First-principles data

Q: What does r2SCAN meta-GGA give for ScTi2Sn (Cmcm, no. 63)?
A: The elastic shear modulus is 54 GPa and the modulus of elasticity in tension is 135 GPa.